DFT results

Formula; Space group; System; Theory; Result; observed
Ba3Ge2As4; P21/c; -; r2SCAN; ε∞ (r2SCAN) 10.23; -
(10-17) ilmenite-type zinc metatitanate surface; -; -; r²SCAN+U; E_surf 0.84 J/m^2; -
AlCdSbTe; #160; temperature: 300; HSE06; "highest principal lattice thermal conductivity at 300 K from the Peierls–Boltzmann equation with the HSE06 hybrid functional 10.55 W m-1 K-1; mean phonon thermal conductivity κph at 300 K for isotopically pure material (Boltzmann transport, HSE06) 9.82 W m-1 K-1; 4ph share of the total scattering rate of heat-carrying phonons at 300 K (HSE06 phonon BTE) 18.5 %; κ-weighted median phonon MFP (HSE06, BTE, 300 K) 68.6 nm; κ_lat (a axis, 300 K, HSE06 BTE) 10.55 W m-1 K-1; lattice contribution to the thermal conductivity along b at 300 K (Boltzmann transport, HSE06 hybrid functional) 10.55 W m-1 K-1"; -
NaYSe2; R-3m; -; r2SCAN; "D_calc 4.39 g/cc; energy above the convex hull of competing phases -147 meV per atom; cohesive energy Ec 4.57 eV atom⁻¹"; -
Al2Cu3Pd4; #139; -; r2SCAN; net spin moment 0.00 μ_B/atom; -
Ag2BaSiS4; #121; -; r²SCAN+rVV10; net spin moment 0.00 μ_B/atom; -
AgCsCl4; #15; -; strained cells' levels (r²SCAN, without spin-orbit coupling); electron deformation potential 0.6 eV; -
Ni3LaSi2; #194; -; r2SCAN; ΔHf -0.69 eV atom⁻¹; -
bismuth(III) sulfide (Bi2S3); #14; -; HSE06; calculated E_gap 1.22 eV; Bi2S3 (Pnma): band gap 1.3 eV (298 K)
ruthenium tetracarbonyl (RuC4O4); #72; -; DD-RSH-CAM with spin-orbit coupling; calculated DD-RSH-CAM minimum direct gap minus fundamental gap 0.04 eV; -
ordered W0.1875Mo0.8125; #38; -; phonons alone in r²SCAN, at 300 K; r2SCAN electron mean free path at 300 K 11.8 nm; -
natrochalcite-type Ni2NaH3S2O10; -; -; Boltzmann equation in r²SCAN+U; mean phonon Γ/ω at 300 K (r2SCAN+U BTE) 20 %; -